DFT results

formula; space group; case; functional; density of states within about 0.4 eV of the Fermi level [states/eV per atom]; spin polarisation near the Fermi level [%]; largest spin moment on one atom [μB]
Fe4SnGe7; Amm2, no. 38; under biaxial strain of -1% in the (100) plane; DFT (PBE); 0.557; -30.34; 1.210